[HSE06 hybrid DFT] cubic zinc telluride, As_Te defect, q = -1: d_As–Zn (4 nearest Zn) = 2.41 Å, As–Zn stretching force constant for the 4 nearest Zn neighbors = 5.8 eV/Å²